Simulation summary

## S2 Se2 Sn1 Ti1 (Imm2), (110)-oriented surface, 5.1 Å thick
DFT (PBEsol) results
remark: doubtful
E_vac − EF: 5.07 eV

## WP2 (C2/m), (010) surface, 9.4 Å film
DFT (r2SCAN) results
E_vac − EF: 4.90 eV

## Ir1 Sn4 (Ccce), (010)-oriented surface, 23.0 Å thick
hybrid DFT (HSE06) results
E_vac − EF: 4.48 eV

## RhAl3 (P63/mmc), (0001) surface, 11.6 Å film
r2SCAN+rVV10 results
E_vac − EF: 4.03 eV

## Ag3 Cu1 (P4/nmm), (100)-oriented surface, 8.5 Å thick
hybrid DFT (HSE06) results
E_vac − EF: 4.14 eV

## S8 Sn2 Ta1 Ti1, neutral vacancy on the S sublattice (next to 2 Sn and 1 Ti) in a sheet, 36 atoms/cell
rev-vdW-DF2 results
E_vac − EF: 5.90 eV

## Ti3Rh (Cmcm), (001) surface, 8.8 Å film
r2SCAN+SOC results
E_vac − EF: 4.27 eV

## Co1 Mo4 Nb5 (P4/mmm), (110)-oriented surface, 9.0 Å thick
DFT (r2SCAN) results
E_vac − EF: 4.51 eV

## Au4 Lu1 (I4/m), (100)-oriented surface, 9.9 Å thick
DFT (r2SCAN) results
E_vac − EF: 4.70 eV

## β-Mn-type Mo₃Al₂C, (001)-oriented surface, 6.8 Å thick
DFT (PBEsol) results
E_vac − EF: 4.36 eV

## Cu1 Fe1 Zr3 (C2/m), (100)-oriented surface, 11.8 Å thick
DFT (r2SCAN) results
E_vac − EF: 2.85 eV

## Ba4Sr4Ca5 (I4/m), (100) surface, 22.2 Å film
DFT (PBEsol) results
E_vac − EF: 2.40 eV

## Fe1 N6 Ti5 (C2/m), (010)-oriented surface, 4.5 Å thick
DFT (PBEsol) results
remark: not the ground state
E_vac − EF: 3.51 eV

## C2 Ti1 Zr2 (C2/m), (010)-oriented surface, 9.3 Å thick
HSE12s results
E_vac − EF: 3.56 eV

## Ir1 Mg2 Zn2 (C2/c), (001)-oriented surface, 6.6 Å thick
BLYP results
E_vac − EF: 2.86 eV

## In1 Mg1 Zr2 (I4/mmm), (100)-oriented surface, 10.9 Å thick
hybrid DFT (HSE06) results
E_vac − EF: 3.86 eV

## Mg1 Rh1 Y1 (Pnma), (010)-oriented surface, 8.1 Å thick
DFT (r2SCAN) results
E_vac − EF: 3.37 eV

## Co1 Ti1 (Pnma), (100)-oriented surface, 7.8 Å thick
DFT (r2SCAN) results
E_vac − EF: 3.36 eV

## Ta2W3Mo2 (R-3m), (0001) surface, 12.9 Å film
hybrid DFT (HSE06) results
E_vac − EF: 4.04 eV

## Sn2 Ti1 (Fddd), (010)-oriented surface, 9.7 Å thick
DFT (r2SCAN) results
E_vac − EF: 3.98 eV

## Au1 Pd8 Zn2 (C2/m), (100)-oriented surface, 13.1 Å thick
hybrid DFT (HSE06) results
E_vac − EF: 4.68 eV

## Mo1 Nb3 Ru1 (Cmcm), (010)-oriented surface, 16.1 Å thick
DFT (PBEsol) results
E_vac − EF: 4.09 eV

## BaCu2Si (P63/mmc), (11-20) surface, 10.3 Å film
HSE12s results
E_vac − EF: 2.82 eV

## C1 La1 Sc1 (Pmmn), (010)-oriented surface, 4.6 Å thick
r2SCAN+SOC results
E_vac − EF: 2.35 eV

## Ni2 Pt1 Rh1 (P4mm), (110)-oriented surface, 3.8 Å thick
DFT (r2SCAN) results
remark: doubtful
E_vac − EF: 5.14 eV

## uranium dibismuthide (P4/nmm), (100)-oriented surface, 4.4 Å thick
DFT (r2SCAN) results
remark: not the ground state
E_vac − EF: 4.65 eV

## Ga1 Ni2 Pt1 (I4̄m2), (100)-oriented surface, 3.7 Å thick
DFT (PBEsol) results
E_vac − EF: 5.00 eV

## In8TeS2Se5, neutral In vacancy (site 1 of 8) in a sheet, 32-atom cell
DFT (PBEsol) results
remark: doubtful
E_vac − EF: 5.43 eV

## Ga6 Hf10 N1 (P3̄1m), (101̄1)-oriented surface, 8.7 Å thick
BEEF-vdW results
E_vac − EF: 3.77 eV

## C6 Mo2 Ti3 W1 (C2/m), (100)-oriented surface, 9.2 Å thick
vdW-DF2 results
E_vac − EF: 4.40 eV

## Ag4 Al1 Au5 (P4/mmm), (110)-oriented surface, 4.2 Å thick
DFT (PBEsol) results
E_vac − EF: 4.80 eV

## Ag1 S2 (Fmmm), freestanding sheet, layer count 3
DFT (LDA) results
E_vac − EF: 5.50 eV